First-principles data

According to DFT (r2SCAN), the (11-20) KO3Br surface (R3m) (slab thickness = 5.9 Å) has an ionization potential of 6.90 eV.
At the BLYP level, Sn2CuAuNi4 (R-3m) shows a density of states within about 0.4 eV of the Fermi level of 0.521 states/eV per atom.
According to DFT-PBEsol, Mn_Mo (next to 4 Mo and 4 W) in Mo2W (C2/m) (1/24 substitution) has a lattice constant a of 9.395 Å, a lattice constant b of 4.422 Å, a lattice constant c of 5.424 Å, a mean distance from the doped site to its 8 nearest neighbours of 2.700 Å and a change in volume per atom of -0.603 %.
According to AM05, Sn2Si3C5 (P3m1) has a calculated band gap of 0.70 eV.
According to DFT-PBEsol, neutral V_Sb in Al3As2Sb (Imm2) (30-atom cell, chemical potentials of the pure elements) has a defect formation energy of 3.04 eV.
According to SCAN, a sheet of SnGeSe4 has a hole mass (harmonic mean over directions) of 0.329 m_e.
At the DFT-PBEsol level, the (010) CuSrBaO3 surface (Imm2) (slab thickness = 4.0 Å) shows a work function of 3.20 eV.
At the DFT-PBEsol level, a (110) film of PdNi3 (about 8 Å thick ({111} on the underlying cubic axes), with Au for the outermost Pd) shows a work function of 5.32 eV.
According to PW91+U, CdZnS2 (P3m1) has a calculated widest gap near the Fermi level of 1.504 eV and a calculated gap between filled and empty levels of 1.504 eV.
According to DFT (r2SCAN), As substituting for S (next to 2 Mo and 1 W) in NbW2MoS8 (Pmm2) (1 in 32) (remark: doubtful: it includes the strain energy of another functional's geometry) has a substitution energy of 1.97 eV.
At the DFT (LDA) level, the (001) surface of GdSb (Fm-3m) (15.3 Å film) shows a mean distance to the nearest neighbour of 3.031 Å, a distance between the film's outermost nuclei of 12.42 Å and a shortest distance between two atoms of 2.989 Å.
According to DFT-PBEsol, the (010) TaLaO4 surface (P2/c) (slab thickness = 11.3 Å) has an electron affinity of 2.98 eV.
At the SevenNet-l3i5 (machine-learned potential) level, the (010) Al4TaTi surface (Amm2) (slab thickness = 7.8 Å) shows a surface energy of 1.68 J/m².
As measured, CsBr (Pm-3m) has an electronic permittivity of 2.78 (square of refractive index) and a refractive index of 1.662 (single crystal). According to DFT-PBEsol, CsCl-type CsBr (Pm-3m) has a mean electronic relative permittivity of 3.192, a long-wavelength refractive index (mean over directions) of 1.786 and a birefringence (extraordinary less ordinary index) of 0.000.
At the DFT-PBEsol level, In substituting for Si (site 1 of 2) in HfTiSi2C4 (P3m1) (1 in 8) shows a substitution energy of 2.80 eV.
At the MACE-MPA-0+D3(BJ) (machine-learned potential) level, O_N (next to 4 In and 2 Sc) in InSc2N3 (I4/mmm) (1/15 substitution) shows a substitution energy of -3.21 eV.
According to DFT-PBEsol, the (11-20) NbTi3CN3 surface (R3m) (slab thickness = 4.5 Å) has a density of states within about 0.2 eV of the Fermi level of 0.501 states/eV per atom.
At the DFT (LDA) level, the (110) Ni2CoMn surface (Pmmm) (slab thickness = 5.9 Å) (remark: not the ground state; doubtful) shows a density of states within about 0.2 eV of the Fermi level of 1.445 states/eV per atom, a spin polarisation near the Fermi level of -12.47 % and a largest spin moment on one atom of 3.076 μB.
According to DFT (r2SCAN), neutral H_i in NbO (Pm-3m) (supercell of 24 atoms) has a density of states within about 0.4 eV of the Fermi level of 0.343 states/eV per atom.
According to rSCAN, In substituting for Ge (site 2 of 6) in Ge3Si (P3m1) (1 in 24) (remark: doubtful: it includes the strain energy of another functional's geometry) has a substitution energy of 0.89 eV.
At the DFT (r2SCAN) level, Cd4SeTe3 (R3m) shows a lattice constant a of 4.566 Å and a lattice constant c of 44.69 Å.
According to DFT-PBE, neutral V_Al in Al2CuNi (P4/mmm) (supercell of 32 atoms) has a density of states within about 0.4 eV of the Fermi level of 0.302 states/eV per atom.
Measurements on AlN (P63mc) find an ionisation energy of 9.5 eV (air-exposed epitaxial film, unchanged after sputter and anneal, synchrotron ARUPS). At the DFT (LDA) level, the (110) B1 AlN surface (slab thickness = 5.7 Å) shows an ionization potential of 4.86 eV.
According to PW91, the (11-20) AlInPSb surface (R3m) (slab thickness = 10.8 Å) (remark: doubtful: it includes the strain energy of another functional's geometry) has a surface energy of 0.58 J/m².